G0W0@ωB97X-D3(BJ)//ωB97X-D3(BJ) gives gaseous 4-MeC6H4NH2 (name: 4-methylaniline) (remark: not checked against measurements) a BE of occupied level 16 (levels counted from the highest, degeneracies grouped) of 21.7 eV, a BE of occupied level 17 (levels counted from the highest, degeneracies grouped) of 23.3 eV, a BE of occupied level 18 (levels counted from the highest, degeneracies grouped) of 23.8 eV, a BE of occupied level 19 (levels counted from the highest, degeneracies grouped) of 26.0 eV and a BE of occupied level 20 (levels counted from the highest, degeneracies grouped) of 28.4 eV.

G0W0@ωB97X-D3(BJ)//ωB97X-D3(BJ) gives gaseous AsMe2(NiPr2) (name: (diisopropylamino)dimethylarsine) (remark: not checked against measurements) a BE of occupied level 16 (levels counted from the highest, degeneracies grouped) of 22.1 eV, a BE of occupied level 17 (levels counted from the highest, degeneracies grouped) of 22.7 eV, a BE of occupied level 18 (levels counted from the highest, degeneracies grouped) of 23.5 eV, a BE of occupied level 19 (levels counted from the highest, degeneracies grouped) of 24.8 eV and a BE of occupied level 20 (levels counted from the highest, degeneracies grouped) of 27.5 eV.